DFT results

Compound	Space group	Functional	Theoretical band gap [eV]
orthorhombic ordered Ga0.5Al0.5N	Pmn21	HSE06	4.06
monoclinic SiTeSe	P21/c	HSE06 with spin-orbit coupling	2.03